{"compound": "Li_i in amorphous Ti₃₇Al₂₇C₃₆", "system": "seeded in the largest open-volume sites and relaxed, site-averaged", "method": "RPBE on r2SCAN geometries", "remark": "not checked against measurements; a learned potential made the glass; an estimate, as the glass settled further at some sites", "heat of solution relative to bulk Li [eV]": 0.25}
{"compound": "hydroxylated (101) face of α-cristobalite SiO₂ with 4.9 OH nm⁻² present as single silanols", "system": "band of the O-H stretch of hydrogen-bonded OH bonded to Ta (one mode per cell) at the reacting site before the step Ta-O-H* + HfCl4 → Ta-O-HfCl3* + HCl (earlier: TaCl5 binds at O-H and loses Cl as HCl, then H2O replaces the grafted group's Cl with OH, releasing HCl (four times)), A_cell = 1.6 nm²", "method": "PBEsol", "remark": "not checked against measurements; rough, from few k-points", "absolute IR intensity A per cell (E ∥ surface, both directions summed) [km/mol]": 2100}
{"compound": "InAl₃P₄", "space_group": "P-43m", "system": "In-site Rh (Rh_In), ordered compound, μ_i set to the pure elements", "method": "r2SCAN with HSE06 band edges", "remark": "not checked against measurements", "E_form (E_F at midgap) [eV]": 1.77, "most stable charge state with the Fermi level at midgap [e]": 0.00}
{"compound": "diamond cubic Si", "space_group": "Fd-3m", "system": "Zn on Si's site next to interstitial Co, charge 0, spin 1/2, about Cs symmetry, nucleus: Co with 1 Zn at 2.40 Å and 9 Si at 2.46 to 2.84 Å, part of the defect and with the most spin", "method": "HSE06", "remark": "transition-metal guests' couplings missed their lab check; the ground state is unsure; may be spin-contaminated; the orbital term is left out, and may be large", "principal component of A(⁵⁹Co) with the smallest absolute value [MHz]": -166, "intermediate-magnitude principal value of the ⁵⁹Co hyperfine tensor [MHz]": -170, "cobalt-59 hyperfine interaction tensor eigenvalue of greatest magnitude [MHz]": -237, "core-polarization contribution to the isotropic hyperfine coupling of ⁵⁹Co [MHz]": -435}
{"compound": "molybdenum-doped cubic SrTiO₃ (space group Pm-3m), 12.5% Ti-site substitution, 2.1×10²¹ cm⁻³", "system": "periodic dopants in the neutral charge state, lattice vectors of the r2SCAN-relaxed undoped host, spin-orbit effects omitted", "method": "TASK on r2SCAN geometries", "remark": "not checked against measurements; its carriers are neither clearly free nor bound", "calculated mean energy of the majority-spin in-gap impurity band above the valence band maximum [eV]": 2.46, "calculated E_bottom(in-gap impurity band, majority spin) − E_V [eV]": 1.95, "calculated upper limit of the majority-spin band of impurity gap states above the valence-band maximum (VBM) [eV]": 2.73, "filling fraction of the dopant-induced majority-spin band in the gap [%]": 67, "Mo site-projected character of the majority-spin impurity band (IB) within the bandgap [%]": 60, "degree of localisation of the majority-spin in-gap impurity band on the atoms neighbouring Mo [%]": 16}
{"compound": "a Si dangling bond (backed by three Si) near the interface of Al2O3 on Si(001)", "system": "0.5 Å into the Si from interface 2, the lower (001) face of Si against Al2O3, total charge 0, reaction: Si-H + H2O → Si-OH + H2", "method": "HISS", "remark": "one path at one site in one model; the reactants have a lower arrangement; not checked against measurements", "reactant-state energy measured from the neutral passivated site and a gas-phase H₂O molecule at infinite separation [eV]": -0.25}
{"compound": "B3-type GaN with cation-site occupancies of 25% Zn and 25% Sn", "system": "fully relaxed Ga₂₄Zn₁₂Sn₁₂N₄₈ supercell, one special quasi-random structure", "method": "r2SCAN+rVV10", "Bader charge of Ga (average) [e]": 1.64, "Bader charge of Sn (average) [e]": 2.00, "Bader charge of Zn (average) [e]": 1.10, "Bader charge of N (average) [e]": -1.60}
{"compound": "3C-SiC", "system": "P interstitial (Pᵢ), q = +1, n_def = 1 × 10²⁰ cm⁻³, no scattering by free carriers", "method": "PBEsol (partly with r2SCAN force constants) + T-matrix and Boltzmann transport", "remark": "the same calculation in r2SCAN missed its lab check on dopants that give free carriers; the defect's scattering is probably a little low; may not be converged in the phonon mesh; from a small supercell, whose images affect the defect strongly", "lattice thermal conductivity (T = 300 K, boundary mean free path Λ_b = 20 nm) [W/m-K]": 25.3, "lattice thermal conductivity (T = 300 K, boundary mean free path Λ_b = 100 nm) [W/m-K]": 48.5, "lattice thermal conductivity (T = 300 K, boundary mean free path Λ_b = 1000 nm) [W/m-K]": 77.5}